Computed values

| Formula | Symmetry | System | experiment | Theory | Photon energy at which the absorption coefficient reaches 10 μm⁻¹ [eV] | Reflectivity at 589 nm [%] | Real refractive index (589 nm) | Extinction coefficient κ (λ = 589 nm) | Real refractive index (193 nm) | Extinction coefficient κ (λ = 193 nm) |
|---|---|---|---|---|---|---|---|---|---|---|
| Br1 Cl1 Cs1 Na1 O8 | R3m | - | - | HSE06 | 7.213 | 4.869 | 1.566 | 0.000 | 1.765 | 0.006 |
| Lu1 N1 O2 Ti1 | Imma | - | - | PBEsol | 1.643 | 30.56 | 3.256 | 0.800 | 2.454 | 1.605 |
| Ag2ZnSiO4 | I-4 | - | - | BEEF-vdW | 3.623 | 12.67 | 2.085 | 0.183 | 2.153 | 0.684 |
| RbNiO6I | P312 | at 4.5 GPa | - | r²SCAN | 2.034 | 28.32 | 3.123 | 0.654 | 1.331 | 0.659 |
| InAl3As3P | Amm2 | +1.5% shear strain between [100] and [001] | - | HSE06 | 3.201 | 26.52 | 3.124 | 0.014 | 1.933 | 2.824 |
| Ag3 F7 Ti1 | R3m | - | - | BEEF-vdW | 2.547 | 13.95 | 2.189 | 0.066 | 1.898 | 0.649 |
| Br1 Cl1 Cs1 K1 O8 | R3m | - | - | MN12-SX | 7.707 | 4.914 | 1.570 | 0.000 | 1.737 | 0.002 |
| 8H-carborundum | - | - | SiC (4H, P63mc): refractive index 2.7 | LDA | 4.540 | 22.78 | 2.826 | 0.000 | 3.880 | 1.975 |
| Ti3Pd3GeSi2 | Imm2 | - | - | HLE17 | 1.151 | 55.40 | 3.781 | 3.325 | 1.044 | 2.365 |
| SiCl3 | R-3 | at 1.5 GPa | - | HSEsol | 6.374 | 7.948 | 1.785 | 0.000 | 2.448 | 0.200 |
| cadmium germanium diphosphide chalcopyrite | - | biaxial ε_∥ = +1.6%, (110) plane | unstrained CdGeP2 (chalcopyrite, I-42d): refractive index 3.15 (at 10600 nm) | HSE06 | 2.533 | 31.49 | 3.550 | 0.163 | 1.947 | 2.480 |
| Cl2 H8 N4 Zn1 | C2/m | - | - | r²SCAN | 6.065 | 7.849 | 1.778 | 0.000 | 2.256 | 0.300 |